clean Ru(0001) surface, reaction Ru(EtCp)(NC4H4) → Ru(EtCp)* + NC4H4* (Ru(EtCp)(NC4H4) = (ethylcyclopentadienyl)(pyrrolyl)ruthenium) at a full inhibitor layer of acetylacetone (enol) (bound by Hacac → C5H7O2* + ½ H2; 2.5 per nm²), less one molecule per cell,, 1.57 nm² cell
functional: r²SCAN+rVV10
remark: not checked against measurements; the inhibitors move aside, over an unknown barrier
saddle-point energy relative to the isolated reactants: -0.83 eV
activation barrier from the adsorbed state: 0.57 eV
shift of the transition-state energy by the inhibitor, inhibited less uninhibited surface, each at its best site: 2.77 eV
energy of the adsorbed products relative to the separated reactants: -1.37 eV